Computed values

Q: What does r2SCAN+rVV10 give for SrSO4 (P21/c)?
A: The static relative permittivity is 7.3.
In experiments on SrSO4 (Pnma), the static permittivity is 11.3 (at 75 cm wavelength (400 MHz)).

Task: estimate the DFT-HSE06 result for Hg2 S4 Sn1 (I-4, No. 82).
Answer: theoretical minimum direct band gap 1.67 eV

Q: What does DFT-r2SCAN give for Ag5 Pd4 Pr1 (P4/mmm, No. 123)?
A: The ρel-ph (T = 300 K, lowest-resistivity direction) is 6.75 μΩ·cm, the resistivity anisotropy ρ_max/ρ_min is 2.52, the Ziman resistivity ρe-ph at T = 77 K (r²SCAN) is 1.62 μΩ·cm, the phonon-limited (1/ρ)(dρ/dT) at room temperature from r2SCAN is 0.348 % per K, the Drude momentum relaxation time at room temperature calculated with r²SCAN is 32.4 fs and the r2SCAN plasma frequency is 4.23 eV.

Q: What does perturbation theory (r2SCAN) give for H5 La1 Ru1 (Immm, No. 71)?
A: The clamped-ion permittivity ε∞ used for AMSET transport calculations is 8.4.

Task: estimate the DFT-r2SCAN result for Fe3 Si1 (Fm-3m, No. 225).
Answer: ρ 7.31 g/cc, cohesive energy 4.87 eV per atom and density of states at the Fermi energy 0.69 per eV per atom
As measured, it has a density of 7.191 g/cm³ (single crystal, 293 K).

Task: estimate the DFT-r2SCAN result for F6 Hf1 Pb1 (R-3, No. 148).
Answer: formation energy from the elements -3.51 eV per atom

Task: estimate the r2SCAN+rVV10 result for ordered LiI0.5Br0.5 (Pna21, No. 33).
Answer: formation energy from the elements -1.54 eV per atom

Task: estimate the DFT-r2SCAN result for Li2Ni4AlSi (P4/mmm).
Answer: ρ 5.87 g/cc, E_hull (compound itself excluded from the hull) 4 meV per atom, cohesive energy 4.18 eV per atom and density of states at the Fermi energy 0.49 per eV per atom

Task: estimate the r2SCAN+rVV10 result for Ba2 Br1 Ir1 Ni1 (P-6m2, No. 187).
Answer: formation energy from the elements -0.93 eV per atom

Task: estimate the PBEsol, Reuss's bound at 300 K result for Nb1 P1 S1 (Immm, No. 71).
Answer: BR (300 K, PBEsol) 148 GPa

Task: estimate the DFT-r2SCAN result for ternary skutterudite Ge3Ir2S3.
Answer: ρ 8.01 g/cc, E_hull (compound itself excluded from the hull) -104 meV per atom and cohesive energy 4.93 eV per atom
In the lab, IrGe1.5S1.5 (alloy, skutterudite-type) shows a density of 8.12 g/cm³ (298 K, X-ray diffraction).

Task: estimate the DFT-PBEsol result for Al4 Ca1 (I4/mmm, No. 139).
Answer: logarithmic average phonon frequency ω_log 14.7 meV, λL (clean limit) 50 nm, ξ0 (clean limit) 1345 nm and λ⟨ω²⟩ 210 meV²

Task: estimate the perturbation theory (r2SCAN) result for Li6 Mg1 O4 (R-3m, No. 166) (temperature: 300, bands: hse06, carriers: holes, doping: 19).
Answer: clamped-ion permittivity ε∞ used for AMSET transport calculations 2.8

Task: estimate the r2SCAN+D4 result for LiBiSe2 (Fdd2).
Answer: potential well depth ΔE of the polar state 0.5 meV per atom and ferroelectric switching barrier 0.5 meV per atom

Q: What does r2SCAN+rVV10 give for wulfenite (PbMoO4) (I41/a, No. 88)?
A: The modulus of elasticity in shear is 27.8 GPa and the Young's modulus is 74.7 GPa.
In experiments on it, the shear modulus is 25 GPa (wulfenite, single crystal, 298 K, isotropic average) and the Young's modulus is 66 GPa.

Q: What does DFT-r2SCAN give for Au3 La8 Pt3 (R32, No. 155)?
A: The electron velocity at the Fermi level is 1.93 10⁵ m/s.

Task: estimate the r2SCAN+rVV10 result for YPtP (P63/mmc).
Answer: theoretical energy gap 0.00 eV

Task: estimate the r2SCAN+D4 result for Br2 Sb1 (P4/nbm, No. 125).
Answer: ρ 4.85 g/cc

Q: What does r2SCAN, for the best-conducting or the mean polarisation give for Au4 Sr5 (P21/c, No. 14)?
A: The first plasmon energy Ep (best-conducting or mean polarisation) is 2.97 eV.

Q: What does DFT-r2SCAN give for Bi2 Cl1 Ga1 Se4 (C2/m, No. 12)?
A: The theoretical energy gap is 1.41 eV.

Task: estimate the optB86b-vdW result for Li1 Te3 (R-3m, No. 166).
Answer: formation energy from the elements -0.21 eV per atom

Task: estimate the r2SCAN+rVV10 result for O2 Te1 (I41/a, No. 88).
Answer: formation energy from the elements -1.08 eV per atom
Experimentally, O2 Te1 (P41212) has a formation enthalpy of -322.6 kJ/mol, or -1.115 eV/atom (298 K).

Q: What does DFT-HSE06 give for Lu1 Na1 O2 (R-3m, No. 166)?
A: The theoretical energy gap is 5.59 eV.

Q: What does r2SCAN+rVV10 give for Li1 S1 Se6 Si1 Y3 (P21, No. 4)?
A: The static relative permittivity is 16.8.

Q: What does DFT-HSE06 give for F6 Fr2 Ge1 (Fm-3m, No. 225)?
A: The theoretical energy gap is 8.23 eV.

Q: What does DFT-r2SCAN give for NaAgAs2S4 (P1)?
A: The V/N is 21.9 Å3/atom.

Q: What does PBE, from the optical spectrum give for Au1 In1 Mg1 (F-43m, No. 216) (wavelength: 633, thickness: 10)?
A: The intraband plasma energy ħω_p is 7.31 eV.

Task: estimate the self-consistent phonons (a learned potential corrected by r2SCAN, on DFT's structure as the potential relaxed it when warm) result for Al1 H1 Si1 Sr1 (P3m1, No. 156) (temperature: 300).
Answer: static frequency of the softest supercell mode at room temperature from SCPH with an r2SCAN-corrected MLIP 54 cm^-1, SCPH static frequency of the lowest cell-doubling phonon at room temperature with an r2SCAN-corrected MLIP 90 cm^-1, static frequency of the lowest-lying zone-centre optic mode at room temperature by SCPH with an interatomic potential corrected to the r2SCAN level 149 cm^-1, static frequency of the softest zone-centre optic mode, when that mode is polar, from SCPH at room temperature using an r²SCAN-corrected interatomic potential 149 cm^-1, degree of anharmonicity at room temperature (SCPH, machine-learned potential corrected to r2SCAN) 0.30 and SCPH lattice vibrational free energy at room temperature (r2SCAN-corrected machine-learned force field) 42.6 meV per atom

Q: What does DFT-r2SCAN give for Na1 O6 Si1 Tc1 (F-43m, No. 216)?
A: The ρ is 4.32 g/cc, the E_hull (compound itself excluded from the hull) is 333 meV per atom and the cohesive energy is 5.09 eV per atom.

Q: What does DFT-r2SCAN give for S1 Ta1 (P-6m2, No. 187)?
A: The formation energy from the elements is -0.80 eV per atom.

Q: What does DFT-HSE06 give for As3 K1 Mn4 (R-3m, No. 166)?
A: The theoretical energy gap is 0.55 eV.

Task: estimate the the Bethe-Salpeter equation (on r2SCAN's bands) result for B4 Ca1 O7 (Pmn21, No. 31) (gap: G0W0).
Answer: Bethe-Salpeter binding energy Eb of the first singlet exciton 1.397 eV, energy of the first bright exciton relative to the lowest singlet exciton 0.000 meV, offset above S1 of the lowest singlet exciton that is not optically dark 0.000 meV, total oscillator strength per unit volume of the lowest-energy bright exciton 0.28 per nm³, oscillator strength of the first bright exciton along its strongest polarization direction 0.8 per nm³ and singlet–triplet exchange splitting of the lowest exciton 38.6 meV